Task: estimate the LDA result for the (110) surface of beryllium dihydride (space group No. 122) (8.3-Å-thick slab) (remark: doubtful: it includes the strain energy of another functional's geometry).
Answer: E_surf 1.07 J/m²

Task: estimate the r²SCAN+rVV10 result for the (001) surface of Gd2S3-type yttrium(III) oxide (space group No. 62) (12.8-Å-thick slab).
Answer: E_surf 2.27 J/m²
In experiments on Y2O3 (cubic, Ia-3), the mean surface energy is 1.66 J/m² (surface enthalpy).

Task: estimate the LDA result for the (112̄0) surface of Ir2 Rh7 (space group No. 162) (9.3-Å-thick slab) (remark: doubtful: it includes the strain energy of another functional's geometry).
Answer: E_surf 3.21 J/m²

Q: What does r²SCAN+SOC give for the (001) surface of ScHfAg (space group Pnma) (18.1 Å film)?
A: The E_surf is 2.18 J/m².

Task: estimate the PBEsol result for the (001) surface of Ba1 Ca1 Sn1 (space group No. 62) (14.3-Å-thick slab).
Answer: E_surf 0.60 J/m²

Task: estimate the MS0 result for the (112̄0) surface of Ba1 Cu2 Ni1 (space group No. 160) (10.4-Å-thick slab) (remark: doubtful: it includes the strain energy of another functional's geometry).
Answer: E_surf 0.87 J/m²

Q: What does PBEsol give for the (0001) surface of Mo1 Pd3 Pt3 (space group No. 176) (9.0-Å-thick slab)?
A: The E_surf is 1.99 J/m².

Q: What does r2SCAN give for the (11-20) surface of TiNbC (space group R3m) (7.7 Å film)?
A: The E_surf is 3.13 J/m².